First-principles data

Calculations on tellurium replacing arsenic (TeAs) in β-Zn2BaAs2 (1-in-10 replacement) with DFT-r2SCAN (remark: doubtful) yield a density of states within about 0.4 eV of the Fermi energy of 0.114 states/eV per atom.

Calculations on a (111)-oriented surface of Pd3In intermetallic (space group Pm-3m) (4.5 Å thin film) with DFT-r2SCAN yield a density of states within about 0.2 eV of the Fermi energy of 0.821 states/eV per atom.

With DFT (LDA), we obtain for the B1 rubidium bromide(001) surface (13.6 Å thin film) a VBM depth below vacuum of 5.8 eV.

Calculations on the (11-20) surface of InAlP2 (space group R3m) (6.0 Å film) with DFT-HSE06 yield a VBM depth below vacuum of 5.9 eV.

Calculations on a neutral Ti interstitial in HfTiSi2 (space group Pmc21) (32-atom cell, from the pure elements) with DFT-PBE (remark: doubtful: it includes the strain energy of another functional's geometry) yield a defect formation energy of 5.3 eV.

Calculations on a neutral Li-on-Ta antisite in Li2TaNbO6 (space group R3) (40-atom cell, from the pure elements) with DFT-PBE (remark: doubtful: it includes the strain energy of another functional's geometry) yield a defect formation energy of 12.6 eV.

With DFT (LDA), we obtain for the AlInPSb(11-20) surface (space group R3m) (8.4 Å thin film) an average nearest-neighbour interatomic distance of 2.484 Å, a slab thickness d between the centres of the outermost atoms of 7.622 Å and a separation of the closest pair of atoms of 2.345 Å.

With DFT-PBE, we obtain for a neutral tellurium-on-bismuth antisite defect (TeBi) (site 1 of 3) in a sheet of Bi3SbTe6 (20-atom cell, μ_i = μ_i(pure element)) (remark: doubtful: it includes the strain energy of another functional's geometry) a defect formation energy of 1.2 eV.